{"compound": "stannite ZnCu2SiTe4", "space_group": "I-42m", "method": "DD-r²SCANH with spin-orbit coupling", "difference between the lowest direct and fundamental band gaps (E_dir − E_g) in DD-r2SCANH [eV]": 0.11}
{"compound": "M-TaYO4", "space_group": "C2/c", "method": "DD-r²SCANH with spin-orbit coupling", "difference between the lowest direct and fundamental band gaps (E_dir − E_g) in DD-r2SCANH [eV]": 0.16}
{"compound": "Cd3SbO7B", "space_group": "Pna2_1", "method": "DD-r²SCANH with spin-orbit coupling", "difference between the lowest direct and fundamental band gaps (E_dir − E_g) in DD-r2SCANH [eV]": 0.32}
{"compound": "Ta3InO9", "space_group": "C2/c", "method": "DD-r²SCANH with spin-orbit coupling", "difference between the lowest direct and fundamental band gaps (E_dir − E_g) in DD-r2SCANH [eV]": 0.00}
{"compound": "Ba5Si2N6", "space_group": "P2_12_12_1", "method": "DD-r²SCANH with spin-orbit coupling", "difference between the lowest direct and fundamental band gaps (E_dir − E_g) in DD-r2SCANH [eV]": 0.06}
{"compound": "MgP2", "space_group": "Pna2_1", "method": "DD-r²SCANH", "difference between the lowest direct and fundamental band gaps (E_dir − E_g) in DD-r2SCANH [eV]": 0.26}
{"compound": "InNaSi2O6 pyroxene", "method": "DD-r²SCANH with spin-orbit coupling", "difference between the lowest direct and fundamental band gaps (E_dir − E_g) in DD-r2SCANH [eV]": 0.14}
{"compound": "HfMo2O8", "space_group": "P213", "method": "DD-r²SCANH with spin-orbit coupling", "difference between the lowest direct and fundamental band gaps (E_dir − E_g) in DD-r2SCANH [eV]": 0.10}
{"compound": "SrLi2SiO4", "space_group": "P3_121", "method": "DD-r²SCANH with spin-orbit coupling", "difference between the lowest direct and fundamental band gaps (E_dir − E_g) in DD-r2SCANH [eV]": 0.21}
{"compound": "Sr2SiS4", "space_group": "P2_1/m", "method": "DD-r²SCANH with spin-orbit coupling", "difference between the lowest direct and fundamental band gaps (E_dir − E_g) in DD-r2SCANH [eV]": 0.19}
{"compound": "wadeite-type TiK2Si3O9", "method": "DD-r²SCANH", "difference between the lowest direct and fundamental band gaps (E_dir − E_g) in DD-r2SCANH [eV]": 0.00}
{"compound": "ordered Mg0.75Zn0.25Te", "space_group": "Pmn2_1", "method": "DD-r²SCANH with spin-orbit coupling", "difference between the lowest direct and fundamental band gaps (E_dir − E_g) in DD-r2SCANH [eV]": 0.00}